Computed values

* am-InGaZnO4, O atom (bonded to 2 In and 2 Zn; 3.66 Å from the defect) at interstitial H (charge +1; as a hydroxyl; nearest metals Zn at 2.4 Å, Zn at 2.5 Å, Zn at 2.6 Å, In at 2.7 Å and Zn at 2.9 Å): LAK on r2SCAN geometries (remark: such values missed their lab check; a learned potential made the glass; includes a lasting rearrangement of the glass; the sign means little, as η is near 1) NQCC C_Q for ¹⁷O -3.07 MHz